DFT results

## ion-pair production in the gas phase (e + CoO(OH)2 → CoO(OH)⁺ + OH⁻ + e)
CCSD(T)//ωB97X-D3(BJ) results
remark: not checked against measurements; some of this molecule's thresholds have a large triples correction; a ground state's spin is unsure
Eth (thermochemical, 0 K): 11.32 eV

## RuAl (Pm-3m, #221), substitutional Mg on the Ru site at the [001](110) unstable stacking fault
DFT-r2SCAN results
remark: not checked against measurements; this method probably overstates the magnetism; the straight path's top, though a path that relaxes sideways is lower
ΔE_seg (site adjacent to the fault plane, nearest position, negative = segregation favored): -0.192 eV

## pair of neutral P and Ti atoms in vacuum, lowest state identified, negative values mean the titanium end is negative
scalar-relativistic r²SCAN results
dipole at 1 Å internuclear separation: 2.44 D
dipole at 1.1 Å internuclear separation: 2.48 D
dipole at 1.2 Å internuclear separation: 1.87 D
dipole at 1.3 Å internuclear separation: -0.08 D
dipole at 1.4 Å internuclear separation: 0.99 D
dipole at 1.5 Å internuclear separation: 1.75 D

## the gas-phase dissociation SiFBr2I⁻ → SiFBr2⁻ + I
ωB97M-V//ωB97X-D3(BJ) results
remark: not checked against measurements
dissociation energy D_0: 1.32 eV

## bare TiSi2 (001) substrate (C54 phase), surface Si atom (bonded to 4 Ti and Si, and to Ru of the adsorbate; 0.1 Å above the adsorbate-free surface's top heavy atom) beside intact adsorbed RuCp2, surface coverage 0.64 nm⁻²
RPBE ΔSCF on r²SCAN+rVV10 geometries results
remark: its lab check passed, but had no case like this; the thin slab distorts; the surface is metastable, as it has a lower form; partly dissociated, with a bond stretched by over 18%
Si 2p3/2 core-level binding energy relative to EF (calibrated against one experimental peak): 99.27 eV
XPS chemical shift of Si 2p3/2 from the substrate component: 0.19 eV

## gas-phase silylation reaction TiF4 + SiHCl3 → Ti(SiCl3)F3 + HF
r²SCAN-D4//ωB97X-D3(BJ) results
remark: not checked against measurements; the saddle lies below the separated products
enthalpy barrier at 298 K with respect to the free reactants on the singlet potential energy surface: 199.0 kJ/mol

## gas-phase reaction ZnMe(SiH3) → Zn(SiH3) + Me
r²SCAN-D4//PBE0-D3(BJ) results
remark: the same calculation in ωB97M-V missed its lab check
BDE at 298 K: 277.6 kJ/mol

## single Cr atom on unsupported graphene with a six-carbon pore, one hexagon in size, whose 6 pore-edge atoms are substituted by O, at its final position after adsorption
r²SCAN+rVV10 results
net atomic charge of Cr from Bader analysis: 1.22 e
Hirshfeld magnetic moment of Cr: 3.79 μB
net magnetic moment (spin): 4 μB
minimum Cr–O distance: 1.84 Å
minimum Cr–C distance: 1.98 Å

## AlN, v_Al center, spin state with total moment 3 μB for defect charge 0 and 2 μB for defect charge -1
HISS results
remark: this method missed its lab check
transition level ε(−/0) measured from the VBM: 2.44 eV
transition level ε(−/0) measured down from the CBM: 4.18 eV

## the gas-phase dissociation CFClI2 → CFClI + I
PBE0-D3(BJ)//ωB97X-D3(BJ) results
remark: not checked against measurements
energy required to break the bond at T = 0 K: 1.75 eV

## BuNH2 adsorbed on Mo(110), with half a layer of O in threefold hollows (2×1), molecular adsorption, coverage 0.89 nm⁻²
r²SCAN+rVV10 results
Q_Bader(adsorbate), net: 0.12 e
Φ(with adsorbate) − Φ(without adsorbate): -1.07 eV

## otherwise H-terminated Si(001)-(2×1), reaction GeH2* → Ge* + H2(g) (elimination from an adsorbed fragment; the group's H leaves with one of its own H atoms) bridging neighbouring atoms of two dimers in one row (Si and Si), 2.36 nm² surface cell
RPBE//r²SCAN+rVV10 results
remark: not checked against measurements
activation energy Ea: 1.54 eV
backward barrier from the adsorbed products: 1.12 eV

## In at an Ta site in a-Ru50Ta50, mean value over the sites sampled
DFT-r2SCAN results
remark: not checked against measurements; a learned potential made the glass; only 2 sites gave a value; sites were chosen for an easy hop of the host's atom
impurity–vacancy binding energy with a neighboring V_Ta (positive values mean attraction): 0.20 eV
jump barrier into an adjacent tantalum vacancy: 0.34 eV

## aqueous conversion of [TaO(C2H4NO2)2(OH)(H2O)] (pentagonal bipyramidal, singlet, ligand bound by 2 amine N and 2 carboxyl O) to [TaO(C2H4NO2)(C2H5NO2)(OH)2] (octahedral, singlet, ligand bound by 1 amine N and 2 carboxyl O, protonated at amine N), balanced by liquid water; ligand, in any protonation state: glycinate
ωB97M-V/SMD//B3LYP-D4 with 12 explicit outer waters and a learned potential's vibrations results
remark: not checked against measurements; unsure by about 10 kJ/mol
standard ΔG at 25 °C: 13.0 kJ/mol

## bixbyite In2O3, O_i-O_i complex, charge +1, spin 1/2, about C1 symmetry, nucleus: In with 5 O at 2.06 to 2.20 Å, 3.02 Å from the atom with the most spin
DD-PBE0 on HSE06 geometries results
remark: the isotropic part lacks core polarization
indium-115 isotropic HFC constant: -31.2 MHz
axial component of the ¹¹⁵In hyperfine tensor, (A∥ − a_iso)/2: 2.66 MHz

## wurtzite GaN with Ca on 16.7% of the cation sites and Ti on 16.7% of the cation sites, (0001) film at 0% biaxial strain, one quasi-random Ga32Ca8Ti8N48 cell
DFT-PBEsol results
remark: not checked against measurements
c-axis longitudinal speed of sound under open-circuit conditions: 6.87 km/s